First-principles data

We ran DFT (r2SCAN) on MoCrGa in I4mm, No. 107 and found that its ⟨q_Bader⟩(Mo) is -0.13 e, its ⟨q_Bader⟩(Cr) is 0.39 e and its ⟨q_Bader⟩(Ga) is -0.26 e. When Rb₂K₂RuO₄ in C2/m, No. 12 is calculated with DFT (r2SCAN), the ⟨q_Bader⟩(Rb) is 0.82 e, the ⟨q_Bader⟩(K) is 0.82 e, the ⟨q_Bader⟩(Ru) is 1.42 e and the ⟨q_Bader⟩(O) is -1.18 e.